Q: What does HSE06 give for Mn3Al2Sn (space group P-3m1) (remark: doubtful: it relaxed to a cell whose proportions differ from the given one's by over 8%)?
A: The DOS near E_F (about ±0.2 eV) is 0.460 states/eV per atom, the spin polarisation in the vicinity of the Fermi level is -39.49 % and the maximum spin magnetic moment on a single atom is 4.270 Bohr magnetons.

Q: What does HSE06 give for tetragonal MgLaAgSi2 (space group I-4m2, No. 119)?
A: The heat of formation is -0.51 eV atom⁻¹.

Q: What does r²SCAN give for tetragonal Ti3Co2Ga (space group P4/mmm, No. 123)?
A: The average volume per atom is 13.8 A^3/atom.

Q: What does GW (G0W0 from r²SCAN) give for GeBiSe3 (space group P-31m)?
A: The calculated band-gap energy is 1.04 eV.

Q: What does MS2 give for rhombohedral Pb3GeO8 (space group R-3, No. 148)?
A: The average volume per atom is 11.8 A^3/atom.

Task: estimate the PBEsol result for trigonal InGa4AlN6 (space group P3m1, No. 156).
Answer: average volume per atom 11.9 A^3/atom

Q: What does HSE06 give for trigonal ZrTi4HfN6 (space group P3m1, No. 156)?
A: The DOS near E_F (about ±0.4 eV) is 0.317 states/eV per atom.

Q: What does PET-OMat-S (machine-learned potential) give for orthorhombic NbMo2W (space group Ama2, No. 40)?
A: The modulus of rigidity (Hill average) is 77.57 GPa, the VRH-averaged elastic modulus E is 209.2 GPa, the maximum phonon frequency at Γ (simulation cell) is 285.7 cm⁻¹, the enthalpy of mixing ΔH_mix from the Pm-3n end members Nb3W and Mo3W is -4.682 meV per atom, the Poisson's ratio (Voigt–Reuss–Hill average) is 0.349 and the longitudinal wave speed c_L in a polycrystal is 5.366 km s⁻¹.